| formula | space group | theory | formation energy [eV per atom] |
|---|---|---|---|
| monoclinic Cs$_{2}$BaCa$_{2}$Se$_{4}$ | C2/m | PBEsol | -1.62 |